## single Ir-for-Mo substitution 5.0 Å under the terminating Si plane of tetragonal MoSi2(112)
r2SCAN+rVV10 on rescaled rev-vdW-DF2 geometries results
remark: the same calculation in rev-vdW-DF2 missed its lab check on pure metals
substitutional energy of Ir at the Mo site (μ_Ir and μ_Mo from the pure solids): 0.53 eV

## substitutional I at the Ta site 4.2 Å below the Si-terminated TaSi2(10-12) surface
rev-vdW-DF2 results
remark: this method missed its lab check on pure metals; metastable, as a structure with a displaced host atom lies lower
substitutional formation energy E_f (μ_I from gaseous HI minus 1/2 H2, μ_Ta from bulk solid Ta): 6.33 eV

## Mo(110) slab with a single Cu-for-Mo substitution at 4.4 Å depth
r2SCAN+rVV10 on rescaled rev-vdW-DF2 geometries results
remark: the same calculation in rev-vdW-DF2 missed its lab check on pure metals
substitutional energy of Cu at the Mo site (μ_Cu and μ_Mo from the pure solids): 1.17 eV

## silicon in place of an titanium atom in amorphous TiN, mean value over the sites sampled
RPBE on r2SCAN geometries results
remark: not checked against measurements; a learned potential made the glass
substitution energy relative to bulk Si and bulk Ti: 2.48 eV

## aluminum in place of an tungsten atom in amorphous W39Si23N38, mean value over the sites sampled
r2SCAN meta-GGA results
remark: not checked against measurements; a learned potential made the glass
substitution energy relative to bulk Al and bulk W: -0.47 eV

## one Cl atom replacing one Si atom 4.1 Å under the Si-terminated (10-12) face of NbSi2
BEEF-vdW on rescaled rev-vdW-DF2 geometries results
remark: the same calculation in rev-vdW-DF2 missed its lab check on pure metals
substitutional formation energy E_f (μ_Cl from gaseous HCl minus 1/2 H2, μ_Si from bulk solid Si): 3.10 eV

## Rh(100) slab with a single Cu-for-Rh substitution at 3.7 Å depth
rev-vdW-DF2 results
remark: this method missed its lab check on pure metals
substitutional energy of Cu at the Rh site (μ_Cu and μ_Rh from the pure solids): 0.41 eV

## substitutional O at the Zr site 1.1 Å below the Si-terminated ZrSi2(021) surface, axes c < a < b, O relaxes off the site
r2SCAN+rVV10 on rescaled rev-vdW-DF2 geometries results
remark: the same calculation in rev-vdW-DF2 missed its lab check on pure metals; metastable, as the impurity lies over 1 eV lower away from the site
E_sub (O from H2O(g) − H2(g), Zr to Zr(s)): 3.75 eV
segregation energy E_seg with respect to the same type of site at a depth of 4.6 Å (negative if this site is favoured): -0.68 eV